Calculated properties

- CH$_3$NH$_2$* → CH$_3$* + NH$_2$* on Mo(110): rev-vdW-DF2 (remark: this method missed its lab check; a lower path, on which other bonds change too, may exist; probably too high; only an estimate, as no saddle converged) energy barrier for the surface reaction from the adsorbed initial state 1.42 eV, transition-state level on the energy profile, with the gas-phase reactant as zero 0.13 eV
- gaseous OF, name: oxygen monofluoride: ωB97M-V//ωB97X-D3(BJ) AIE 12.68 eV, EA_ad 2.19 eV
- gaseous Hf(MeCp)Me, name: methyl(methylcyclopentadienyl)hafnium: PBE0-D3(BJ)//ωB97X-D3(BJ) ΔE(singlet → triplet) excluding zero-point energy 0.05 eV
- hafnium-doped wurtzite Al$_{0.75}$Sc$_{0.25}$N (6.25% of the cation sites) with 2.08% compensating cation vacancies, relaxed lattice parameters and positions (zero stress), one Al$_{32}$Sc$_{12}$Hf$_3$N$_{48}$ SQS, no configurational averaging: PBEsol v$_L$ along c at constant D 7.99 km s⁻¹
- gas-phase reaction Mg(acac)2(NH3) → Mg(acac)2 + NH3, acac: acetylacetonato: PBE0-D3(BJ) initial-state Mg-N bond length for the ligand that is lost 2.188 angstrom, total WMBO to the leaving ligand 0.15, inverse compliance constant of the breaking bond 70 N/m, Bader charge of the leaving ligand in the reactant 0.04 e, D$_e$ to unrelaxed fragments 98 kJ/mol
- h-BN-like AlN with 33.3% Sc substitution on the cation sublattice, layers constrained to be planar, in-plane cell vectors of the wurtzite phase's (0001) plane scaled by +3% biaxial strain, one special quasi-random Al$_{32}$Sc$_{16}$N$_{48}$ cell: HSE06 on r²SCAN+rVV10 geometries (remark: this method missed its lab check) calculated band gap E$_g$ (counting any defect levels) 2.59 eV
- hafnium nitride (HfN) (space group Fm$\bar{3}$m), migration of the F interstitial: r²SCAN+rVV10 + harmonic transition-state theory on rescaled r²SCAN geometries and vibrations (remark: not checked against measurements; most of the impurity would be trapped at vacancies, so a measured diffusivity would be lower) log₁₀[D(100 °C)/(m² s⁻¹)] -32.2, log₁₀[D(400 °C)/(m² s⁻¹)] -20.6, log₁₀[D(800 °C)/(m² s⁻¹)] -15.2, apparent activation energy of the diffusion coefficient at 400 °C 1.93 eV, base-10 logarithm of the Arrhenius prefactor for diffusion in m²/s at 400 °C -6.1
- bare tungsten(110), bis(ethylcyclopentadienyl)ruthenium adsorbed on a full inhibitor layer of (dimethylamino)trimethylsilane (bound by SiMe3(NMe2) → SiC5H14N* + ½ H2; 2.0 per nm²), less one molecule per cell,, simulation cell cross-section 1.48 nm²: r²SCAN+rVV10 shortest C–W distance between the molecule and the surface (C in the molecule, W in the surface) 2.31 angstrom, Ru height of the precursor above the pristine layer's top heavy atom -0.6 angstrom, sum of the Bader net atomic charges over the adsorbed molecule -0.56 e
- the gas-phase dissociative electron attachment e⁻ + MoO2ClI → MoO2Cl⁻ + I: ωB97M-V//ωB97X-D3(BJ) (remark: not checked against measurements; unsure, as CCSD(T) disagrees; a ground state's spin is unsure) reaction threshold energy from thermochemistry at 0 K 0.07 eV
- clean (0001) surface of ruthenium, C atom (in C14H17Ru; bonded to 3 C and Ru; C-C 1.44 to 1.50 Å, C-Ru 2.18 Å) of the adsorbed product of the step Ru(EtCp)2 → C14H17Ru* + H* (Ru(EtCp)2 dissociates at a C-H bond of an ethyl's CH3), areal coverage of 0.99 per square nanometer: PBEsol ΔSCF on r²SCAN+rVV10 geometries (remark: not checked against measurements; the product may have lower forms) core-level C 1s binding-energy shift (relative to C bonded to 3 C and Ru in gaseous Ru(EtCp)2, after adding the adsorbate-free surface's work function) 0.45 eV
- low-cristobalite SiO$_2$(101) carrying 4.9 single silanol (≡Si–OH) sites per nm², etch step (*O)3TiF + HCl(g) → (*O)2TiClF···*OH (HCl adding across the Ti-O back bond; Ti in place of the reacting Si atom), supercell cross-section 1.63 nm²: r²SCAN+rVV10 pre-reaction highest occupied energy level of the slab with respect to vacuum -8.26 eV, vacuum-referenced lowest unoccupied eigenvalue of the slab prior to the step -3.30 eV, Δμ$_⊥$ per cell (initial surface → TS, outward positive) -0.18 e Å
- the aqueous oxidation of the Si-H bond of Si(OSiH3)(SiH3)2-H (a cluster model of silicon's native oxide) by peracetic acid, 3 further explicit waters, etchant at 1 mol/L, multistep oxidation: r²SCAN-D4/SMD//B3LYP-D4 (remark: this method missed its lab check) Gibbs free energy of activation ΔG‡ at 25 °C for the greatest climb from the reactants or any previously reached minimum 66.6 kJ/mol, lg(k/s⁻¹) per bond from Eyring theory at 25 °C and c(etchant) = 1 mol/L 1.1